Computed values

At the MACE-MPA-0 (machine-learned potential) level, substitutional Sb on the S site (next to 2 In and 1 Sn) in In4S8Sn in R3m (1 in 16) shows a substitution energy of 1.39 eV.

At the PET-MAD-S 1.6 (machine-learned potential) level, substitutional Zn on the Ga site (next to 4 Sb) in Ga4In2P3Sb3 in Pmm2 (1 in 8) shows a substitution energy of 0.26 eV.

According to r²SCAN, substitutional C on the N site (site 3 of 6) in ordered Ga0.5Al0.5N in P3m1 (1 in 24) has a substitution energy of 5.00 eV.

At the LDA level, substitutional Mg on the In site in CuPt-ordered In0.5Al0.5P in R3m (1 in 7) (remark: doubtful: it includes the strain energy of another functional's geometry) shows a substitution energy of 0.32 eV.